Computed values

Sc3Cu2Zn3 [P-62m, #189] by r²SCAN -> g(EF) 0.70 per eV per atom
Pd5Ag2Sn [I4/mmm] by r²SCAN -> g(EF) 0.16 per eV per atom